First-principles data

We ran MACE-MPA-0 (machine-learned potential) on NbCrP (space group P-62m) and found that its bulk elastic modulus is 267 GPa.
When Ag2HgSnSTe3 (space group Cm) (-0.8% equibiaxial strain in (010)) is calculated with PBEsol0 (remark: doubtful), the calculated band-gap energy is 0.85 eV.
We ran PBEsol on Sc4WMn5 (space group P4/mmm) (remark: without LO-TO splitting) and found that its highest Γ-point phonon frequency is 269 1/cm.
We ran PET-MAD-S 1.6 (machine-learned potential) on Al4BPAs4 (space group Imm2) and found that its cell volume per atom is 20.5 Å3/atom.
When FeMg6Ge2 (space group P-62m) is calculated with PBEsol (remark: without LO-TO splitting), the highest Γ-point phonon frequency is 287 1/cm.
When Fe4CoPd2Ni (space group I4/mmm) (+2.4% equibiaxial strain in (001)) is calculated with PBEsol, the N(E) within ~0.2 eV of E_F is 0.817 states/eV per atom, the spin polarisation near the Fermi level is -62.90 %, the largest on-site spin moment is 2.764 μB, the E_MCA (positive: easy axis, negative: easy plane) is -0.003 meV atom⁻¹, the magnetocrystalline anisotropy energy per unit volume (positive values favor an easy axis) is -0.035 MJ/m³ and the m_L (most magnetic element) is 0.059 μB.
When W2NbS5Te (space group P3m1) is calculated with r2SCAN+D3(BJ), the heat of formation is -0.90 eV atom⁻¹.
We ran LDA (VWN) on ZrTa2Fe3 (space group P4/mmm) and found that its net magnetization is 0.30 μB per atom.
When Sn3SiC (space group Ima2) (under 1 GPa) is calculated with r2SCAN (remark: doubtful), the N(E) within ~0.2 eV of E_F is 0.286 states/eV per atom.
When KMg4As3 (space group R-3m) (on the lattice of KMg4Sb3) is calculated with MS2, the directional harmonic mean hole mass ⟨1/m_h*⟩⁻¹ is 0.291 mₑ.
When ScPd5Al4 (space group P4/mmm) is calculated with PBEsol (remark: without LO-TO splitting), the highest Γ-point phonon frequency is 329 1/cm.
We ran r2SCAN+D3(BJ) on C6F4Cl2 (space group P21/c) (remark: doubtful) and found that its directional harmonic mean hole mass ⟨1/m_h*⟩⁻¹ is 4.733 mₑ.
We ran OFR2 on SbSeBr (space group P3m1) and found that its median ħω of optical transitions is 3.502 eV.
We ran SCAN on CsCdAlP2 (space group C2/m) (remark: doubtful: it includes the strain energy of another functional's geometry) and found that its heat of formation is -0.49 eV atom⁻¹.
We ran r2SCAN+rVV10 on Ti4AlC2Te (space group P-6m2) (on the lattice of Ti4AlC2Se) and found that its N(E) within ~0.2 eV of E_F is 0.278 states/eV per atom.
When BaSiF6 (space group Fm-3m) is calculated with PET-MAD-S 1.6 (machine-learned potential), the bulk elastic modulus is 53 GPa.
We ran PBEsol on V3Hf2Ta3C8 (space group P2/m) and found that its softest optical mode frequency at q = 0 (negative if unstable) is 98.86 1/cm.
We ran PBEsol on Cd3Al2P4 (space group C2/c) and found that its calculated minimum direct band gap is 1.093 eV.
When W2CoAl3 (space group R-3m) (-1.5% equibiaxial strain in (0001)) is calculated with PBEsol+DMFT, the largest paramagnetic-state d-shell local moment at long times is 0.088 μB, the max. instantaneous d moment is 1.339 μB and the mass enhancement m*/m is 1.152.
When CuIn2PSe2 (space group I-4m2) is calculated with SevenNet-0 (machine-learned potential), the softest optical mode frequency at q = 0 (negative if unstable) is 48.50 1/cm.
We ran HSE06 on Zr2N2O (space group I4/mmm) ((100) plane strained biaxially by +3%, remaining dimensions unchanged) (remark: doubtful) and found that its electron effective mass m* is 0.39 mₑ.
When Zn2AuAl (space group P4/mmm) is calculated with PBEsol, the bulk elastic modulus is 107 GPa.
When K4NiPdS4 (space group C2/m) (-3.6% equibiaxial strain in (001)) is calculated with BLYP, the calculated band-gap energy is 0.79 eV.
We ran SevenNet-l3i5 (machine-learned potential) on UNi4Zn (space group F-43m) (+1.6% equibiaxial strain in (001)) and found that its E_strain is 3.185 meV atom⁻¹ and its mean biaxial stress (tension positive) is 2.324 GPa.